{"compound": "clean Ru(0001) surface", "system": "reaction Ru(EtCp)2 → C14H17Ru* + H* (by C-H scission; Ru(EtCp)2 = bis(ethylcyclopentadienyl)ruthenium) at a full inhibitor layer of phenylphosphonic acid (bound by PhPO3H2 → PC6H6O3* + ½ H2; 1.9 per nm²), less one molecule per cell,, 1.57 nm² cell", "method": "optB88-vdW//r2SCAN+rVV10", "remark": "not checked against measurements", "ΔETS (vs. separated reactants) [eV]": -1.15, "energy barrier with respect to the adsorbed state [eV]": 0.15, "ΔETS, inhibited minus uninhibited surface, each at its best site [eV]": 0.53, "energy of the adsorbed products relative to the separated reactants [eV]": -1.86}
{"compound": "a-HfO2 (6.7 OH/nm²)", "system": "reaction O-H* + HfCl4 → O-HfCl3* + HCl at a full inhibitor layer of FC6H4NH2 (bound by FC6H4NH2 + OH* → C6H5NF* + H2O; 3.3 per nm²), 1.19 nm² cell", "method": "HSE06-D3(BJ)//r2SCAN+rVV10", "remark": "not checked against measurements; from a constrained structure, not a true saddle; one patch of a glass that a learned potential made; the top may be a constrained point on the way into the layer", "ΔETS (vs. separated reactants) [eV]": -0.57, "ΔETS, inhibited minus uninhibited surface, each at its best site [eV]": 1.20}
{"compound": "amorphous SiO2 with 4.1 OH per nm², carrying the product of O-H* + Ru(EtCp)(NC4H4) → O-Ru(EtCp)* + pyrrole", "system": "reaction Ru(EtCp)* + H2 → RuH* + EtCpH, 1.45 nm² cell", "method": "r2SCAN+rVV10", "remark": "not checked against measurements; from a constrained structure, not a true saddle; one patch of a glass that a learned potential made; the precursor's own reaction is doubtful; the reference surface relaxed to a lower form; the slab has a lower form", "ΔETS (vs. separated reactants) [eV]": 0.69}
{"compound": "clean TiN (100) facet", "system": "reaction RuO4 → RuO3* + O* at a full inhibitor layer of diethyl sulfide (bound by Et2S → C2H5S* + C2H5*; 2.2 per nm²), 1.78 nm² cell", "method": "optB88-vdW//r2SCAN+rVV10", "remark": "not checked against measurements; an unconfirmed saddle; other bonds change too", "ΔETS (vs. separated reactants) [eV]": -4.86, "ΔETS, inhibited minus uninhibited surface, each at its best site [eV]": 1.21}